HSE06+BSE predicts that LuScGe2O7 in C2 has a refractive index at 589 nm with excitons of 1.963.
HSE06+BSE predicts that SrMg4O5 in C2/m has a refractive index at 589 nm with excitons of 1.865.
HSE06+BSE predicts that Mg6S5Se in C2/m, No. 12 has a refractive index at 589 nm with excitons of 2.606.
G0W0+BSE predicts that SiGe5O12 in Cm (at 6 GPa) has a refractive index at 589 nm with excitons of 1.692.
HSE06+BSE predicts that magnesium orthogermanate in Cmc2_1, No. 36 has a refractive index at 589 nm with excitons of 1.904. Experiment gives Mg2GeO4 (spinel, Fd-3m) a refractive index of 1.768 (at 589 nm).
HSE06+BSE gives K2ScInO4 in P-6m2 (+2% biaxial strain in the (0001) plane) a refractive index at 589 nm with excitons of 1.994.
HSE06+BSE gives ZnCaSiGeN4 in I-4, No. 82 (ε_biax = -1% in the (001) plane) a refractive index at 589 nm with excitons of 2.335.
HSE06+BSE predicts that YGaO3 in Pm-3m has a refractive index at 589 nm with excitons of 2.263.
HSE06+BSE predicts that 1:2 ordered perovskite barium magnesium tantalum oxide has a refractive index at 589 nm with excitons of 2.188.
HSE06+BSE predicts that 9R-barium metasilicate has a refractive index at 589 nm with excitons of 1.925. In the lab, BaSiO3 (amorphous) shows a refractive index of 1.646 (at 589 nm).
HSE06+BSE predicts that Ag2MgBaAs2O8 in P-3, No. 147 has a refractive index at 589 nm with excitons of 1.970.
HSE06+BSE predicts that dizinc pyrophosphate in P2_1/c, No. 14 has a refractive index at 589 nm with excitons of 1.752.